Calculated properties

Within DFT (r2SCAN), Ge at the Ga position in cubic gallium antimonide (defect charge of +1) is found to have a distance from Ge to Sb (the 4 nearest Sb) of 2.68 Å and a stretching force constant between Ge and Sb (the 4 nearest Sb) of 5.2 eV/Å².